We ran r²SCAN-D4//ωB97X-D3(BJ) on the gas-phase dissociative electron attachment e⁻ + AuMe(CNMe) → AuMe + CNMe⁻ (as loosely held pieces) (CNMe: methyl isocyanide) (remark: not checked against measurements) and found that its thermodynamic threshold (T = 0 K) is 2.08 eV.
When the gas-phase dissociative ionization e⁻ + InBr3(PMe3) → InBr2(PMe3)⁺ + Br + 2 e⁻ is calculated with ωB97M-V//ωB97X-D3(BJ) (remark: not checked against measurements), the thermodynamic threshold (T = 0 K) is 9.68 eV.
When the gas-phase reaction TaCl4(OEt) → TaCl3(OEt) + Cl is calculated with ωB97M-V//PBE0-D3(BJ), the bond dissociation enthalpy (BDE) at 298 K is 372.0 kJ mol⁻¹, the Gibbs energy change on reaction at 298 K and 1 bar is 330 kJ mol⁻¹, the Gibbs energy change on reaction at 500 K and 1 bar is 302 kJ mol⁻¹ and the Gibbs energy change on reaction at 700 K and 1 bar is 273 kJ mol⁻¹.
We ran DD-PBE0 on a peroxy linkage formed by self-trapped holes (charge state +2) in an amorphous oxide of Ga and Zn in the atomic ratio 1:5 (within a few Å of a VBM O site, initial bonds: O–Zn 1.89 Å, O–Zn 1.90 Å, O–Zn 1.92 Å) (remark: a learned potential made the glass; not checked against measurements, and a related check on crystals missed; a single hole may be bound too weakly; one site in one model) and found that its correlation energy U is -0.23 eV.
When F on a lattice site in carbon (No. 227) (charge-neutral paramagnetic centers with 1 unpaired electron, N<sub>def</sub> = 1×10^20 cm^-3) is calculated with r²SCAN + T-matrix and Boltzmann transport (remark: this method missed its lab check; leaves out scattering by the defect's spin or reorientation), the average inverse relaxation time for phonon-defect scattering at 4 THz (force-constant change ΔK only) is 0.49 ns⁻¹, the average inverse relaxation time for phonon-defect scattering at 6 THz (force-constant change ΔK only) is 2.9 ns⁻¹, the average inverse relaxation time for phonon-defect scattering at 8 THz (force-constant change ΔK only) is 13 ns⁻¹, the average inverse relaxation time for phonon-defect scattering at 12 THz (force-constant change ΔK only) is 250 ns⁻¹, the average inverse relaxation time for phonon-defect scattering at 16 THz (force-constant change ΔK only) is 140 ns⁻¹ and the average inverse relaxation time for phonon-defect scattering at 24 THz (force-constant change ΔK only) is 120 ns⁻¹.
We ran ωB97X-D3(BJ) on gaseous ZrF4(NMe3)⁺ (doublet, in loosely held pieces, cation of: tetrafluoro(trimethylamine)zirconium) and found that its charge on the Zr atom from Hirshfeld population analysis (HPA) is 1.08 e, its lowest F Hirshfeld atomic charge is -0.28 e, its highest Hirshfeld charge on any F atom is -0.25 e, its Hirshfeld ρ<sub>s</sub>(Zr) is 0.00 and its Hirshfeld atomic spin population of each F is 0.00.
When the gas-phase dissociative electron attachment e⁻ + ZrCpF3 → ZrF3⁻ + Cp is calculated with r²SCAN-D4//ωB97X-D3(BJ) (remark: not checked against measurements), the thermodynamic threshold (T = 0 K) is 3.19 eV.
When an In atom (bonded to 6 O at 2.16 to 2.25 Å) in amorphous indium gallium zinc oxide with an atomic ratio of In:Ga:Zn = 4:2:3 (pristine structure from quench run 5) is calculated with HSE06 on r²SCAN geometries (remark: such values missed their lab check, which had only other elements; a learned potential made the glass), the QCC C_Q for In-115 is -96 MHz.
When one impact of a neutral 50 eV Ar atom on Br-terminated Si(100)-(2×1) (one Br per dimer atom) (incident along the normal, aimed at a point 0.1 Å from the highest atom, which is Br, on a line that passes 0.10 Å from Br 2.1 Å above the top and 0.70 Å from Si at the top, slab at 0 K) is calculated with r²SCAN molecular dynamics (remark: not checked against measurements; one trajectory, not a mean), the number of the slab's bonds left broken (between the atoms that remain, after relaxing) is 16 and the number of new bonds in the slab (between the atoms that remain, after relaxing) is 16.
We ran r²SCAN+rVV10 on AlN (wurtzite), Ga content 16.7% and La content 16.7% of cation sites (cell and ions relaxed to zero stress, single Al<sub>32</sub>Ga<sub>8</sub>La<sub>8</sub>N<sub>48</sub> SQS cell) (remark: this method missed its lab check) and found that its thickness-extensional coupling factor squared, k_t² is 3.6 %.
We ran B2GP-PLYP-D3(BJ)//ωB97X-D3(BJ) on the gas-phase ion-pair formation e⁻ + FeCpMe(CO) → FeCp(CO)⁺ + CH3⁻ + e⁻ (remark: not checked against measurements; a ground state's spin is unsure) and found that its thermodynamic threshold (T = 0 K) is 9.11 eV.
When interstitial B in Cu (Fm-3m) (108-site supercell) is calculated with r2SCAN (remark: not checked against measurements; the lone B has another site of nearly the same energy), the site preference energy (by which it's more stable than B on Cu's site, with any replaced atom going to the bulk) is 0.07 eV.
We ran r2SCAN on Se replacing N in beta-silicon nitride (No. 176) (3-fold Si-coordinated N site, mean distance 1.73 Å, total magnetic moment 1 μB for q = +2 and 0 μB for q = +1, metastable configuration for q = +1) (remark: one charge would lose its carrier to a band; this method missed its lab check) and found that its (2+/+) CTL above the VBM is -0.14 eV and its (2+/+) CTL below the CBM is 5.13 eV.
When the gas-phase dissociative ionization e⁻ + iPr → CH3CH + CH3⁺ + 2 e⁻ (parent molecule: isopropyl radical) is calculated with CCSD(T)//ωB97X-D3(BJ) (remark: not checked against measurements; a ground state's spin is unsure), the thermodynamic threshold (T = 0 K) is 13.96 eV.
We ran LAK on r²SCAN geometries on an O atom (bonded to 2 In, 1 Ga and 1 Zn at 1.85 to 2.38 Å) in amorphous InGaZnO<sub>4</sub> quenched at 3 K/ps (pristine structure from quench run 2) (remark: such values missed their lab check; a learned potential made the glass; the sign means little, as η is near 1) and found that its ¹⁷O quadrupolar coupling constant C_Q is -2.61 MHz.
When the breakup of the free negative ion Ru(O)H⁻ into RuO and H⁻ fragments is calculated with ωB97M-V//ωB97X-D3(BJ) (remark: not checked against measurements; a ground state's spin is unsure), the 0 K dissociation energy is 3.40 eV.